DFT results

Task: estimate the r²SCAN+rVV10 result for SiHMe3 adsorbed on Si(100)-(2×1), with one OH and one H on each dimer, and every OH on the same side of the row (coverage 0.85 × 10¹⁴ cm⁻², molecular state) (remark: not checked against measurements).
Answer: ΔE_ads (negative means binding) -0.37 eV

Task: estimate the RPA+rSE@PBEsol//r²SCAN+rVV10 result for AlCl3 adsorbed at the a-SiO2 surface with an F density of 4.1 per nm² (coverage 0.69 × 10¹⁴ cm⁻², molecular state) (remark: not checked against measurements; one small patch, and a learned potential made the glass; counts from the monomer, though the vapour can be largely dimers; the surface is metastable, as it has a lower form).
Answer: ΔE_ads (negative means binding) -0.82 eV

Q: What does RPA+rSE@PBEsol//r²SCAN+rVV10 give for HNMe2 adsorbed on hydroxylated monoclinic HfO2(-111), with 2.3 terminal OH and 2.3 bridging OH per nm² (coverage 0.76 × 10¹⁴ cm⁻², molecular state) (remark: not checked against measurements)?
A: The ΔE_ads (negative means binding) is -1.59 eV.